Computed values

bare Cu(100), surface Cu atom (bonded to 8 Cu, and to C of the adsorbate; level with the adsorbate-free surface's top heavy atom; one of 4 alike) beside reacted Mo(CO)6 (split into C5MoO5 (on Cu) and CO (on Cu)), coverage 0.99 per nm² by r2SCAN on r2SCAN+rVV10 geometries (remark: other products may be lower) -> Cu Bader charge (ground state) 0.12 e, QTAIM charge of Cu in the presence of the core hole, including the hole's charge 0.58 e